Formula & Space group & Method & Partial DOS of In 5s states at E$_{F}$ per eV and In atom & Partial DOS of In 5p states at E$_{F}$ per eV and In atom & Partial DOS of Ga 4s states at E$_{F}$ per eV and Ga atom & Partial DOS of Ga 4p states at E$_{F}$ per eV and Ga atom \\
\hline
Ga$_{2}$InMg$_{6}$ & Immm, no. 71 & r2SCAN & 0.079 & 0.43 & 0.064 & 0.55 \\